Calculated properties

compound & space group & case & theory & remark & result \\
\hline
Ti$_8$N$_3$O & C2/m & substitutional P impurity at the N site (P$_{N}$) (site 1 of 2), 1 in 9 & DFT-PBEsol & - & density of states N(E) averaged over approximately E$_F$ ± 0.4 eV 0.729 states/eV per atom \\
PtPd$_2$Ag$_3$ & P$\bar{3}$m1 & neutral vacancy on the Ag sublattice (V$_{Ag}$), 36-atom cell & DFT (r2SCAN) & - & density of states N(E) averaged over approximately E$_F$ ± 0.4 eV 0.664 states/eV per atom \\
Zr2NbSe6 & - & sheet & hybrid DFT (HSE06) & doubtful & density of states N(E) averaged over approximately E$_F$ ± 0.4 eV 0.338 states/eV per atom \\
Cr$_3$WMo$_2$C$_6$ & P3m1 & neutral vacancy on the Mo sublattice (V$_{Mo}$) (site 1 of 2), 48-atom cell & optB86b-vdW & - & density of states N(E) averaged over approximately E$_F$ ± 0.4 eV 0.346 states/eV per atom \\
A15 Nb$_3$Au & - & substitutional Ca impurity at the Nb site (Ca$_{Nb}$), 1 in 24 & hybrid DFT (HSE06) & - & density of states N(E) averaged over approximately E$_F$ ± 0.4 eV 0.876 states/eV per atom \\
Sn$_3$Ge$_3$Si$_8$ & R3m & substitutional As impurity at the Ge site (As$_{Ge}$) (site 3 of 3), 1 in 9 & DFT-PBEsol & doubtful: it relaxed to a cell whose proportions differ from the given one's by over 8% & density of states N(E) averaged over approximately E$_F$ ± 0.4 eV 0.155 states/eV per atom \\
Nb$_2$PtSi$_2$ & C2/m & neutral vacancy on the Si sublattice (V$_{Si}$) (next to 7 Nb, 1 Pt and 1 Si), 30-atom cell & DFT-PBEsol & - & density of states N(E) averaged over approximately E$_F$ ± 0.4 eV 0.493 states/eV per atom \\
V$_2$Fe$_3$Si & P6$_3$/mmc & - & DFT-PBEsol & - & density of states N(E) averaged over approximately E$_F$ ± 0.4 eV 1.162 states/eV per atom; near-E$_F$ spin polarization 0.65 %; largest local magnetic moment (spin contribution) 1.411 μB \\
Mn$_2$CoGa & F$\bar{4}$3m & substitutional Ni impurity at the Ga site (Ni$_{Ga}$), 1 in 8 & r2SCAN+rVV10 & - & density of states N(E) averaged over approximately E$_F$ ± 0.4 eV 0.551 states/eV per atom; near-E$_F$ spin polarization -19.10 %; M$_{tot}$ per cell 65.4 μB; largest local magnetic moment (spin contribution) 3.636 μB \\
Sr$_3$Zn$_8$Ga$_3$ & C2/m & neutral vacancy on the Zn sublattice (V$_{Zn}$) (6-fold site), 28-atom cell & WC & - & density of states N(E) averaged over approximately E$_F$ ± 0.4 eV 0.414 states/eV per atom \\
HfTi$_2$N$_3$ & P4/nmm & - & HSE03 & - & density of states N(E) averaged over approximately E$_F$ ± 0.4 eV 0.331 states/eV per atom \\
CsCl-type PdCu & - & - & r2SCAN+SOC & - & density of states N(E) averaged over approximately E$_F$ ± 0.4 eV 1.035 states/eV per atom \\
Fe$_7$Co & P4/mmm & substitutional Ru impurity at the Fe site (Ru$_{Fe}$) (site 1 of 4), 1 in 28 & DFT (LDA) & - & density of states N(E) averaged over approximately E$_F$ ± 0.4 eV 1.014 states/eV per atom; near-E$_F$ spin polarization 10.10 %; M$_{tot}$ per cell 68.03 μB; largest local magnetic moment (spin contribution) 2.284 μB \\
Nb3Se4 & P63/m & Pd substituting for Nb, 1 in 12 & DFT-PBEsol & - & density of states N(E) averaged over approximately E$_F$ ± 0.4 eV 0.407 states/eV per atom \\
ordered Ta$_{0.25}$Nb$_{0.75}$W & I4mm & - & WC & - & density of states N(E) averaged over approximately E$_F$ ± 0.4 eV 0.687 states/eV per atom \\
In5AlN3As3 & P31m & - & DFT (r2SCAN) & - & density of states N(E) averaged over approximately E$_F$ ± 0.4 eV 0.189 states/eV per atom \\